- GaN, pair made of the hydrogen interstitial and a lithium atom occupying a gallium lattice site (H_{i}–Li_{Ga}), charge 0, spin 1/2, about Cs symmetry, nucleus: H with 1 N at 1.01 Å and 1 Li at 1.90 Å, part of the defect, 2.82 Å from the atom with the most spin: DD-PBE0 on HSE06 geometries isotropic hyperfine constant a of the ¹H nucleus 0.39 MHz, electron–nuclear dipolar coupling A_dip of ¹H (A∥ = A_iso + 2A_dip) 2.99 MHz, ∫(ρ↑ − ρ↓) dV over the atom's Voronoi cell 0.002 electrons
- θ-Al2O3, pair made of the hydrogen interstitial and a silicon atom occupying an aluminum lattice site (H_{i}–Si_{Al}), charge +1, spin 1/2, on the Al site with 4 O at a mean 1.77 Å, about C1 symmetry, nucleus: H with 1 O at 1.41 Å, part of the defect and with the most spin: DD-PBE0 on HSE06 geometries (remark: this charge is never the stable one) isotropic hyperfine constant a of the ¹H nucleus 743 MHz, electron–nuclear dipolar coupling A_dip of ¹H (A∥ = A_iso + 2A_dip) 14.9 MHz, ∫(ρ↑ − ρ↓) dV over the atom's Voronoi cell 0.477 electrons
- hexagonal La2O3 (P-3m1), Ge on La's site next to interstitial H, charge +1, spin 1/2, about Cs symmetry, nucleus: H with 1 O at 0.98 Å and 4 La at 2.88 to 2.91 Å, part of the defect, 2.31 Å from the atom with the most spin: DD-PBE0 on HSE06 geometries (remark: this charge is never the stable one) isotropic hyperfine constant a of the ¹H nucleus -3.92 MHz, electron–nuclear dipolar coupling A_dip of ¹H (A∥ = A_iso + 2A_dip) 11.5 MHz, ∫(ρ↑ − ρ↓) dV over the atom's Voronoi cell 0.103 electrons
- HfZrO4 (Pc), Sc on Hf's site next to interstitial H, polar orthorhombic phase, Hf and Zr in alternate (001) planes, charge -1, spin 1/2, about C1 symmetry, nucleus: H with 1 O at 1.00 Å, 1 Sc at 2.36 Å and 1 Hf at 2.42 Å, part of the defect, 2.6 Å from the atom with the most spin: r2SCAN on HSE06 geometries (remark: this charge is never the stable one) isotropic hyperfine constant a of the ¹H nucleus 16.5 MHz, electron–nuclear dipolar coupling A_dip of ¹H (A∥ = A_iso + 2A_dip) 17.3 MHz, ∫(ρ↑ − ρ↓) dV over the atom's Voronoi cell 0.188 electrons